formula	space group	functional	theoretical band gap [eV]
AlGeSbO$_{6}$	P4$_{2}$nm	HSE06 hybrid DFT	3.99
Sn(SO4)2	P21/c	HSE06 hybrid DFT	4.61